Computed values

r2SCAN+SOC predicts that AuNb4 (I4/m) has a density of states within about 0.4 eV of the Fermi level of 0.929 states/eV per atom.
DFT-r2SCAN predicts that Ni5Pt (P2/m) has a density of states within about 0.4 eV of the Fermi level of 1.157 states/eV per atom, a spin polarisation near the Fermi level of -73.82 %, a highest zone-centre vibration of the computed cell of 285.7 cm⁻¹ and a largest spin moment on one atom of 0.865 μB.
LAK gives Ti6Se5O (P-62m) a density of states within about 0.4 eV of the Fermi level of 0.257 states/eV per atom.
DFT-HSE06 predicts that GaAgY (P-6m2) has a density of states within about 0.4 eV of the Fermi level of 0.363 states/eV per atom.
mBEEF predicts that zirconium ditelluride (Fd-3m) (cell parameters taken from TiTe2) has a density of states within about 0.4 eV of the Fermi level of 0.234 states/eV per atom.
AM05 gives CdPt4Co (P4/mmm) a density of states within about 0.4 eV of the Fermi level of 0.895 states/eV per atom, a spin polarisation near the Fermi level of -28.66 % and a largest spin moment on one atom of 1.999 μB.
r2SCAN+rVV10 predicts that Sn3Co6NbZr2 (Immm) has a density of states within about 0.4 eV of the Fermi level of 0.143 states/eV per atom, a spin polarisation near the Fermi level of 94.37 % and a largest spin moment on one atom of 1.332 μB.
DFT-PBEsol gives RuLaSi3 (Fmm2) a density of states within about 0.4 eV of the Fermi level of 0.383 states/eV per atom and a highest zone-centre vibration of the computed cell of 408.7 cm⁻¹.
HSEsol predicts that Ga3N2As (P3m1) ((10-10) plane strained biaxially by -2%) has a density of states within about 0.4 eV of the Fermi level of 0.052 states/eV per atom, an energy relative to the unstrained cell of 10.37 meV/atom and a mean in-plane stress, positive in tension of -5.890 GPa.
DFT-PBEsol gives Al2Ga4ZnMgCa2 (C222) a density of states within about 0.4 eV of the Fermi level of 0.250 states/eV per atom, a shear modulus (Hill average) of 45.71 GPa, a Young's modulus (Hill average) of 110.0 GPa, a highest zone-centre vibration of the computed cell of 319.4 cm⁻¹, an energy of mixing from CaMgGa2Al and CaZnGa2Al in the I-4m2 structure of 5.641 meV/atom and a Poisson's ratio (Hill average) of 0.203.
WC predicts that Cu2NiCoRu2Ti6 (I4mm) has a density of states within about 0.4 eV of the Fermi level of 0.976 states/eV per atom.
rev-vdW-DF2 gives Pd4V5Ta (Cmmm) a density of states within about 0.4 eV of the Fermi level of 0.970 states/eV per atom.
DFT (LDA) predicts that Sn3Cd5Se8 (R-3m) ((0001) plane strained biaxially by +3%) has a density of states within about 0.4 eV of the Fermi level of 0.163 states/eV per atom, an energy relative to the unstrained cell of 11.83 meV/atom and a mean in-plane stress, positive in tension of 2.652 GPa.
DFT (LDA) predicts that Pt2CuGa (Fmmm) has a density of states within about 0.4 eV of the Fermi level of 0.253 states/eV per atom.
WC gives InZnPdZr (Imm2) a density of states within about 0.4 eV of the Fermi level of 0.374 states/eV per atom.
DFT-HSE06 predicts that Ca3W2As6 (I4/mmm) has a density of states within about 0.4 eV of the Fermi level of 0.463 states/eV per atom.